| Compound | Symmetry | Case | Method | Average volume per atom [Å^3/atom] |
|---|---|---|---|---|
| Cu5S3 | R-3m | no spin | r2SCAN | 17 |
| GdCuO3 | R-3c | - | r2SCAN | 11 |
| LiCu4Mg9BeAl5Te20 | P1 | - | r2SCAN+rVV10 | 30 |
| ScHfN2 | P-3m1 | - | r2SCAN | 12 |